DFT results

a-InGaZnO4 obtained at a quenching rate of 3 K ps⁻¹, O atom (bonded to 1 In, 2 Ga and 1 Zn; to 1 In and 2 Ga without the defect; 4.00 Å from the defect) at an O vacancy holding two H (charge 0; as two H on metals; the missing O was bonded to 3 Ga; nearest metals Ga at 1.6 Å, Ga at 2.1 Å, Ga at 2.8 Å, Ga at 2.9 Å and Zn at 3.3 Å)
functional: LAK on r2SCAN geometries
remark: such values missed their lab check; a learned potential made the glass; includes a lasting rearrangement of the glass
¹⁷O QCC (C_Q): 3.49 MHz

gas-phase reaction Pt(nacnac)2 → Pt(nacnac) + nacnac, nacnac: N,N'-dimethyl-2,4-pentanediiminato
functional: a collision-limit estimate on PBE0-D3(BJ)
remark: not checked against measurements
upper-limit estimate of log10(k_∞ / s⁻¹) at T = 200 °C: -20.1
upper-limit estimate of log10(k_∞ / s⁻¹) at T = 300 °C: -12.5
upper-limit estimate of log10(k_∞ / s⁻¹) at T = 400 °C: -7.1

sinoite (N2OSi2), H interstitial neighboring a H interstitial, charge 0, Cs symmetry, local vibrational mode: the only one, mainly a stretch of H-H
functional: RPBE at r2SCAN's lattice
ω_harm: 4486 cm⁻¹

gas-phase dissociative electron attachment e⁻ + SiH(NMe2)3 → Si(NMe2)3⁻ + H
functional: r2SCAN-D4//ωB97X-D3(BJ)
remark: not checked against measurements
thermochemical threshold at 0 K: 2.89 eV

free pair of neutral sodium and magnesium atoms, lowest electronic state found
functional: scalar-relativistic r2SCAN
highest occupied orbital eigenvalue ε_H at 0.8 Å: -3.15 eV
highest occupied orbital eigenvalue ε_H at 0.9 Å: -3.02 eV
highest occupied orbital eigenvalue ε_H at 1 Å: -2.97 eV
highest occupied orbital eigenvalue ε_H at 1.1 Å: -2.94 eV
highest occupied orbital eigenvalue ε_H at 1.2 Å: -2.92 eV
highest occupied orbital eigenvalue ε_H at 1.3 Å: -2.89 eV

atomic O on the Al-terminated θ-CuAl2(001) surface, 1.4 O atoms/nm², most stable site
functional: r2SCAN+rVV10 on rescaled rev-vdW-DF2 geometries
remark: the same calculation in rev-vdW-DF2 missed its lab check on pure metals
adsorption energy of O relative to H2O(g) − H2(g) (negative = exothermic): -2.26 eV

bare W(110), reaction [C4H4S]* + Mo(CO)6 → [C4H4S]Mo(CO)5* + CO at a full inhibitor layer of thiophene (bound by thiophene → C4H4S*; 2.7 per nm²), 1.48 nm² cell
functional: r2SCAN+rVV10
remark: not checked against measurements; other bonds change too
ΔE_r for forming the adsorbed products from the non-interacting reactants: -2.33 eV
reaction energy between isolated reactants and isolated products: 0.45 eV

bare (111)-oriented iridium surface, Si atom (bonded to 2 H and 2 I) of intact adsorbed SiH2I2, coverage 0.98 per nm²
functional: r2SCAN ΔSCF on r2SCAN+rVV10 geometries
remark: its lab check passed, but had no case like this; at best metastable, as a reacted form is lower
Si 2p3/2 BE (vs. E_F, one-point calibration to experiment): 101.00 eV

antipolar Pbca phase of ZrO2 with 3.12% of the cations replaced by La, another 3.12% by Gd and 1.56% of the O atoms removed for charge compensation, stress-free, one quasi-random Zr30LaGdO63 cell
functional: r2SCAN+rVV10
remark: not checked against measurements
energy relative to the polar orthorhombic Pca2_1 phase: -12.0 meV per formula unit

hexagonal GaN, N vacancy defect neighboring a Si atom occupying a Ga lattice site, net spin 1 μB at charge +3 and 0 μB at charge +2, in a metastable form at charge +3
functional: DFT-HSE06
remark: one charge is never the lowest (negative U); the pair isn't bound at some charges; such barriers missed their lab check, and real ones can be far lower
Marcus barrier for conduction-band electron capture by the +3 charge state: 1.38 eV
classical hole-capture energy barrier from the crossing of the configuration-coordinate curves, initial charge +2: 0.19 eV
non-radiative hole-capture barrier by Marcus theory, starting from charge state +2: 0.18 eV

MoSi2 (I4/mmm), Ru on Mo's site
functional: RPBE + defect scattering theory
remark: not checked against measurements; only the initial slope, as a whole at.% may add far less; may not be converged with the cell's size
direction-averaged residual resistivity per atomic percent in the dilute limit: 87.0 μΩ cm per at.%

layer-ordered wurtzite AlN with La on 25% of cation sites, all in every second (0001) cation layer, stress-free, Al36La12N48 cell
functional: DFT-HSE06
remark: the same calculation in r2SCAN+rVV10 missed its lab check
thickness-mode electromechanical coupling coefficient kt²: 1.6 %

indium gallium oxide (amorphous, 1 In per 5 Ga), O atom (bonded to 3 Ga at 1.82 to 2.08 Å), defect-free, quenched sample 2
functional: r2SCAN with semicore states
remark: such values missed their lab check; a learned potential made the glass
¹⁷O QCC (C_Q): -4.48 MHz

Co_Al at the Σ5(310)[001] STGB in NiAl (CsCl structure), 3.86 solute atoms per nm²
functional: r2SCAN + Landauer transport
remark: this method missed its lab check on pure metals' clean boundaries; the functionals differ widely on the added resistance; what a magnetic solute adds depends strongly on the functional; may not be converged
spin-up RA product: 1.09 fΩ m²
spin-resolved specific resistance (spin down): 1.24 fΩ m²

methyl-terminated amorphous SiO2 with residual OH (2.8 Si-CH3 and 1.4 OH per nm²), a model of SiOCH, reaction O-H* + Ru(tmm)(CO)3 → O-Ru(CO)3(tmm·H)* (Ru(tmm)(CO)3 = tricarbonyl(trimethylenemethane)ruthenium) at a full inhibitor layer of bis(dimethylamino)dimethylsilane (bound by SiMe2(NMe2)2 + H* → SiC4H12N* + C2H7N; 0.7 per nm²), 1.45 nm² cell, gas at 10 Pa
functional: transition-state theory on optB88-vdW//r2SCAN+rVV10
remark: not checked against measurements; one patch of a glass that a learned potential made; the product can fall back, so it assumes a further step that takes 1 s; the slab may have a lower form; with estimated vibrations
log₁₀ of the net reaction rate per surface site (s⁻¹) at 150 °C, side reactions ignored: -16.0
log₁₀ of the net reaction rate per surface site (s⁻¹) at 250 °C, side reactions ignored: -15.6
log₁₀ of the net reaction rate per surface site (s⁻¹) at 350 °C, side reactions ignored: -15.4

N(CH3)3* + O* → CH3N(CH2)CH3* + OH* step on the (0001) surface of Ru
functional: RPBE//rev-vdW-DF2
barrier height from the separately adsorbed reactants: 1.70 eV